With GFN1-xTB (tight binding), we obtain for hexagonal BN (boron nitride) in P-6m2, no. 187 ([0001] axis strained uniaxially by +0.5%) an E_strain of 0.008 meV per atom and an applied uniaxial stress (σ > 0 for tension) of 0.051 GPa.

Calculations on orthorhombic SiO2 (silicon(IV) oxide) in Ibam, no. 72 ([100] axis strained uniaxially by -1.2%) with Tersoff (force field) yield an E_strain of 0.438 meV per atom and an applied uniaxial stress (σ > 0 for tension) of -0.805 GPa.

With PBEsol, we obtain for MgCdSTe in R3m (-1% biaxial strain in the (0001) plane) an E_strain of 1.519 meV per atom and a mean in-plane normal stress in the tension-positive convention of -0.834 GPa.

With r2SCAN+D3(BJ)-ATM, we obtain for laitakarite (Bi4Se3) (uniaxial [1-100] strain of -4.5%, laterally clamped) an E_strain of 15.95 meV per atom and an applied uniaxial stress (σ > 0 for tension) of -3.821 GPa.

With PET-OMat-S (machine-learned potential), we obtain for half-Heusler TiPtGe in F-43m, no. 216 (uniaxial [001] strain of +2%, laterally clamped) an E_strain of 4.299 meV per atom and an applied uniaxial stress (σ > 0 for tension) of 3.723 GPa.

With optB88-vdW, we obtain for tetragonal strontium hafnium oxide in I4/mcm, no. 140 (+0.75% equibiaxial strain in (110)) an E_strain of 1.793 meV per atom and a mean in-plane normal stress in the tension-positive convention of 2.756 GPa.

With HSE06, we obtain for In4GaP2Sb3 in R3m (+1.6% biaxial strain in the (0001) plane) an E_strain of 5.273 meV per atom and a mean in-plane normal stress in the tension-positive convention of 1.720 GPa.

With PET-OMAD-S (machine-learned potential), we obtain for chalcopyrite copper aluminium disulphide (+3% equibiaxial strain in (110)) an E_strain of 14.96 meV per atom and a mean in-plane normal stress in the tension-positive convention of 4.334 GPa.

Calculations on rhombohedral Y2In2GaN5 in R-3m, no. 166 (biaxially strained by -2.25% in the (10-10) plane, cell otherwise fixed) with r2SCAN yield an E_strain of 18.20 meV per atom and a mean in-plane normal stress in the tension-positive convention of -10.76 GPa.

Calculations on LiCuHfBr6 in R3 (+1.5% shear strain between [1-100] and [0001]) with r2SCAN+D3(BJ) yield an E_strain of 0.104 meV per atom and a σ_shear of 0.083 GPa.

Calculations on tetragonal Pb3SnSeTe3 in P4/mmm, no. 123 (+3% equibiaxial strain in (001)) with GAM yield an E_strain of 15.15 meV per atom and a mean in-plane normal stress in the tension-positive convention of 2.124 GPa.

With r2SCAN, we obtain for δ-AuSn ([11-20] axis strained uniaxially by +0.5%) (remark: doubtful: the k-mesh, or the interpolation on it, may be too coarse) an E_strain of 0.012 meV per atom and an applied uniaxial stress (σ > 0 for tension) of 0.115 GPa.

With GFN1-xTB (tight binding), we obtain for B1 indium mononitride ([111] axis strained uniaxially by -1%) an E_strain of 0.547 meV per atom and an applied uniaxial stress (σ > 0 for tension) of -1.331 GPa.

Calculations on tetragonal BSi2As in I-42d, no. 122 (+0.75% equibiaxial strain in (001)) with r2SCAN yield an E_strain of 1.326 meV per atom and a mean in-plane normal stress in the tension-positive convention of 1.741 GPa.

Calculations on rhombohedral AlBAs2 in R3m, no. 160 (+2% equibiaxial strain in (0001)) with TPSS yield an E_strain of 8.026 meV per atom and a mean in-plane normal stress in the tension-positive convention of 3.361 GPa.

With r2SCAN, we obtain for cubic VMnAl2 in F-43m, no. 216 ([110] axis strained uniaxially by -2%) an E_strain of 3.002 meV per atom and an applied uniaxial stress (σ > 0 for tension) of -3.731 GPa.